Calculated properties

With HSE06, we obtain for Cd$_{5}$HgSe$_{3}$Te$_{3}$ (space group P3m1, trigonal) an electron effective mass m* of 0.08 mₑ. Calculations on Hf$_{3}$Si$_{4}$C$_{7}$ (space group R3m, rhombohedral) with r²SCAN (remark: doubtful) yield an electron effective mass m* of 0.63 mₑ. Calculations on CsB$_{2}$NbO$_{6}$ (space group R$\bar{3}$m, rhombohedral) with r2SCAN+D3(BJ)-ATM (remark: doubtful) yield an electron effective mass m* of 1.15 mₑ. Calculations on Al$_{5}$P$_{3}$AsSb (space group R3m, rhombohedral) with r2SCAN+SOC (remark: doubtful: the gap is so narrow that the bands may be inverted) yield an electron effective mass m* of 0.34 mₑ.